First-principles data

IrNiSi2 (space group Pmc21, #26) | HSE | formation energy -0.70 eV per atom
HfSi (space group Fm-3m) | TM | formation energy -0.62 eV per atom; vs measured: HfSi (Pnma): formation enthalpy = -142 kJ/mol, or -0.737 eV/atom (298 K)
Sc6Al2CN (space group Fm-3m, #225) | rev-vdW-DF2 (remark: doubtful: it includes the strain energy of another functional's geometry) | formation energy -0.92 eV per atom
Ti2RuAl3 (space group P3m1) | r²SCAN | formation energy -0.21 eV per atom
Ti3Zn2Ga (space group P4/mmm, #123) | HSE (remark: doubtful: it includes the strain energy of another functional's geometry) | formation energy -0.28 eV per atom
CsIn4I5 (space group I4/m, #87) | r²SCAN | formation energy -0.86 eV per atom
Pb3HgS2Te2 (space group P3m1, #156) | r²SCAN | formation energy -0.35 eV per atom
ScPtIn (space group P-62m, #189) | DFT-LDA (remark: doubtful: it includes the strain energy of another functional's geometry) | formation energy -0.95 eV per atom
AlPS2Se2 (space group P1, #1) | DFT-LDA (remark: doubtful: it includes the strain energy of another functional's geometry) | formation energy -0.49 eV per atom
PdPt2As2 (space group R-3m, #166) | DFT-LDA (remark: doubtful: it includes the strain energy of another functional's geometry) | formation energy -0.31 eV per atom
Cd6S3SeTe2 (space group P3m1, #156) | HSE | formation energy -0.68 eV per atom
AgInSiTe4 (space group I-4, #82) | r²SCAN | formation energy -0.26 eV per atom
CdHg2ZnS4 (space group Cm) | GGA-PBEsol | formation energy -0.45 eV per atom
HfCdGa2 (space group P4/mmm, #123) | r²SCAN | formation energy -0.28 eV per atom
LuSbO3 (space group R3m, #160) | r²SCAN | formation energy -2.58 eV per atom
MgCu5 (space group P-62m, #189) | r²SCAN+D3(BJ) | formation energy -0.01 eV per atom